| Compound | Space group | System | Theory | Largest ratio of power factor to scattering time at room temperature [×10¹⁰ W/(m K² s)] | Largest ratio of power factor to scattering time at 600 K [×10¹⁰ W/(m K² s)] | Largest ratio of power factor to scattering time at 900 K [×10¹⁰ W/(m K² s)] |
|---|---|---|---|---|---|---|
| RbTbS2 | R-3m | electrons | r2SCAN with spin–orbit coupling | 12 | 33 | 59 |
| YZnAsO | P4/nmm | holes | r2SCAN with spin–orbit coupling | 25 | 61 | 91 |